DFT results

Within DFT-HSE06, Y2O2Te (I4/mmm) is found to have a calculated smallest valence-to-conduction band separation at the same k-point of 3.04 eV, a calculated band gap in the presence of spin-orbit coupling of 1.62 eV, a mass per unit volume of 5.87 g/cc and a ΔE vs. competing phases of -102 meV atom⁻¹.